Hf₃O₂S₄ (C2/m) by r2SCAN+rVV10 => bulk modulus 80 GPa
InB3O6 (R-3) by r²SCAN => bulk modulus 62 GPa
NiSmP (P6₃/mmc) by r²SCAN => bulk modulus 128 GPa
Ta₃YLa₂O₁₂ (C2/c) by r²SCAN => bulk modulus 143 GPa
ZnCN₂ (R3̄m) by r²SCAN => bulk modulus 124 GPa
V₆Ir₅AlO₂₄ (Cmm2) by r2SCAN+U => bulk modulus 262 GPa
Cu₂GeSb (P6̄m2) by r²SCAN => bulk modulus 97 GPa
Ga₈Sr₄Ge₁₅ (I4̄2m) by r2SCAN+rVV10 => bulk modulus 67 GPa; vs measured: Ga8Sr4Ge15 (clathrate, Pm-3n): bulk modulus 64 GPa (298 K, RM)
YSi₃O (P3̄m1) by r²SCAN => bulk modulus 106 GPa
NOPF₆ (Pc) by r2SCAN+rVV10 => bulk modulus 23 GPa
Sc₂CuAsS₂ (R3m) by r²SCAN => bulk modulus 90 GPa
MnZn₃O₄ (Pmn2₁) by r2SCAN+U => bulk modulus 142 GPa
W3TeSe4S (Cm) by r2SCAN+rVV10 => bulk modulus 49 GPa
Be₄MgSe₅ (I4̄) by r²SCAN => bulk modulus 72 GPa
DySF (P4/nmm) by r2SCAN+rVV10 => bulk modulus 123 GPa
Y₆Li₂N₇ (R3̄) by r²SCAN => bulk modulus 146 GPa
Hg₂Pd₅Ti (P4/mmm) by r²SCAN => bulk modulus 156 GPa
PdBa₃O₄ (Immm) by r2SCAN+rVV10 => bulk modulus 90 GPa
Na₂KPO₄ (Pmn2₁) by r²SCAN => bulk modulus 49 GPa
FeZrPo (F4̄3m) by r²SCAN => bulk modulus 130 GPa
V3MoN4 (P-6m2) by r²SCAN => bulk modulus 360 GPa
SnCa₄Sr₂GeS₈ (Cm) by r2SCAN+rVV10 => bulk modulus 52 GPa
VTiZnLiN₄ (I4̄) by r²SCAN => bulk modulus 136 GPa
MoInTe₂Br (Pca2₁) by r2SCAN+rVV10 => bulk modulus 26 GPa